DFT results

We ran DD-r²SCAN on a complex of gallium incorporated on the silicon sublattice and lithium at an interstitial site (Ga_Si–Liᵢ) in alpha-quartz SiO₂ (lowest-energy structure taken separately for each charge) (remark: not checked against measurements) and found that its relaxation volume ΔV_rel of the 0 charge state is 15.9 Å3, its slope of the defect formation energy versus biaxial strain in the (001) plane (tensile positive) for charge state 0 is -85 meV/%, its dE_f/dε for uniaxial stress ∥ [100] (ε > 0 in tension, q = 0, min. over orientations) is -50 meV/% and its strain sensitivity of the defect formation energy under [100] uniaxial tensile stress, signed maximum over orientations (q = 0) is -9 meV/%. When one H2 molecule in non-crystalline CaMgSi₂O₆ (lowest-energy solute site in one amorphous cell, centred 2.56 Å from the nearest atom of the solute-free host, minimum solute–host separation r(H–O) = 2.37 Å) is calculated with r²SCAN on r²SCAN+rVV10 geometries (remark: not checked against measurements; a learned potential made the glass), the energy of solution from the gas phase (negative if energetically favourable) is 0.07 eV.